DFT results

- In3N2P in No. 156, +2% uniaxial strain along [11-20]: HSE06 hybrid DFT theoretical energy band gap 0.00 eV
- SrCa5O6 in No. 12: HSE12+SOC theoretical energy band gap 5.68 eV
- In2Al3As3P2 in R3m, +1% biaxial strain in the (0001) plane: r2SCAN meta-GGA strain-induced change in total energy 2.353 meV atom⁻¹, half-trace of the in-plane stress tensor (compression negative) 1.549 GPa
- Au2Ga2Se3Te in C2: DFT (PBEsol) E_f -0.26 eV per atom
- GaAl2BP4 in No. 156: r2SCAN meta-GGA E_f -0.41 eV per atom
- IrPt2Cu in Pmmm: optB88-vdW lowest Γ-point phonon frequency excluding acoustic modes (imaginary reported as negative) 90.24 cm⁻¹
- MgIn2ZnF6 in Fm-3m: GW (G0W0@r²SCAN) theoretical energy band gap 4.89 eV
- Mn2SiSe4 in Cmmm: DFT (PBEsol) bulk elastic modulus 54 GPa
- Ag2GaBSSe3 in No. 1: r²SCAN+D3(BJ)-ATM theoretical energy band gap 1.56 eV
- MgPtPdSi in No. 47: optB88-vdW electronic DOS in a window of about ±0.2 eV centered on the Fermi energy 0.422 states/eV per atom, Fermi-surface average of v_F 6.712 10⁵ m/s
- VPd in No. 123: PET-OMat-S (machine-learned potential) V/N 14.2 Å³/atom
- La6Al3GaGe2 in No. 5: PET-MAD-S 1.6 (machine-learned potential) V/N 28.0 Å³/atom
- Ag4Si in No. 65: DFT (PBEsol) E_f 0.10 eV per atom
- TiMoGeC3 in No. 156, +1.6% biaxial strain in the (0001) plane: PET-MAD-S 1.6 (machine-learned potential) lowest Γ-point phonon frequency excluding acoustic modes (imaginary reported as negative) 60.55 cm⁻¹
- NaInPbO4 in No. 82: r2SCAN meta-GGA V/N 18.9 Å³/atom
- TiCuAl in Imma: optB86b-vdW (remark: doubtful: it includes the strain energy of another functional's geometry) E_f -0.31 eV per atom
- LaPtGa2Al in Imm2: SCAN electronic DOS in a window of about ±0.2 eV centered on the Fermi energy 0.454 states/eV per atom
- B2Ga2Al3P7 in No. 160: PET-OMat-S (machine-learned potential) E_f -0.29 eV per atom
- YSc2Al2N5 in No. 139: DFT (PBEsol) E_f -1.47 eV per atom
- Cu2SnTe3 in No. 44: HSE12s (remark: doubtful) theoretical E_g^dir 0.401 eV
- SrCd2Bi2 in No. 164: r²SCAN+SOC V/N 32.8 Å³/atom
- BaSrPt2Ge6 in Amm2, -0.5% uniaxial strain along [001]: PET-MAD-S 1.6 (machine-learned potential) lowest Γ-point phonon frequency excluding acoustic modes (imaginary reported as negative) 65.79 cm⁻¹
- BAl3SbAs3 in P3m1: DFT (PBEsol) E_f -0.02 eV per atom
- Al2Ga2P2AsSb in Pmm2: SCAN V/N 22.9 Å³/atom